First-principles data

| Compound | Space group | Case | Method | Remark | Result |
|---|---|---|---|---|---|
| PbZrO3 | Pbam | Gd on Pb's site, on the 4h site with 8 O neighbours at a mean 2.73 Å | r2SCAN with HSE06 band edges | the host's gap is unsure; the carriers probably lie mostly on the host's atoms; the carriers may be the host's own; this method missed its lab check; 4f levels left out | (−/+) level relative to the valence band maximum 3.59 eV; (−/+) level's depth below the conduction band minimum 0.27 eV |
| Co atom dissolved interstitially in amorphous ZrO2 | - | ground-state site in each structural model, averaged over models | PBEsol on r2SCAN geometries | not checked against measurements; a learned potential made the glass | (2+/3+) level relative to the valence band maximum 1.11 eV; (+/2+) level relative to the valence band maximum 2.26 eV |
| O_i in a-In2O3 | - | site hosting a peroxo group at defect charge 0, one O bound to two In (2.16, 2.22 Å) and the other to three In (2.11, 2.33, 2.53 Å) | HSE06 | a learned potential made the glass; not checked against measurements, and a related check on crystals missed; one site in one model | (2−/0) level relative to the valence band maximum 1.36 eV |
| luzonite Ga0.75Al0.25As | No. 215 | I_As, alloy with ordered site occupancies | r2SCAN with HSE06 band edges | - | (0/2+) level relative to the valence band maximum 1.38 eV; (0/2+) level's depth below the conduction band minimum 0.29 eV |